| Compound | Space group | System | expt. | Theory | Result |
|---|---|---|---|---|---|
| Na2TeO4 | I-42m | - | - | HSE06 | computed Eg^dir 4.905 eV |
| VS2IBr | P-1 | - | - | DD-PBE0+SOC | computed Eg^dir 1.824 eV |
| AgKO2 | C2/c | +1.5% (001) biaxial strain, out-of-plane dimension fixed | - | TASK | computed Eg^dir 1.910 eV |
| In6PAs5 | P-4m2 | - | - | r²SCAN0 | computed Eg^dir 1.337 eV |
| InGa5Te3Se3 | Cm | +2% uniaxial strain along [010] | - | HLE17 | computed Eg^dir 1.317 eV |
| NaAlAsH | P63mc | at 12 GPa | - | PBEsol | computed Eg^dir 2.628 eV |
| ordered Mg0.75Zn0.25O | Pmmm | -3% strain along the [010] axis, no transverse cell relaxation | - | HSE06 | computed Eg^dir 5.732 eV |
| Na2CsAs | R-3m | - | - | r²SCAN | computed Eg^dir 0.516 eV |
| B2NP | P-4m2 | +3% (110) biaxial strain, out-of-plane dimension fixed | - | evGW0@r²SCAN | computed Eg^dir 2.482 eV |
| MgSr2As2 | Cmc21 | - | - | HSE06 | computed Eg^dir 1.848 eV |
| ordered Cd0.4Hg0.6S0.2Te0.8 | Cm | -2.4% strain along the [010] axis, no transverse cell relaxation | - | PBEsol0+SOC | computed Eg^dir 0.725 eV; strain energy 4.450 meV atom⁻¹; σ (uniaxial, tension positive) -1.912 GPa |
| AsSCl | P21/m | - | - | DD-RSH-CAM | computed Eg^dir 2.231 eV |
| Al4CdP4Te | R3m | - | - | BEEF-vdW | computed Eg^dir 0.792 eV |
| BiAuRb2 | Cmcm | - | - | DD-PBE0 | computed Eg^dir 1.409 eV |
| rock-salt AgCl | Fm-3m | ε_[111] = -1.6%, uniaxial | unstrained AgCl (Fm-3m): smallest direct gap = 5.15 eV (single crystal, direct transition at zone centre) | RS-DDH | computed Eg^dir 4.995 eV |
| TlCsSiCl5Br | Imm2 | in the CsTlGeCl5Br lattice | - | r²SCANh | computed Eg^dir 4.027 eV |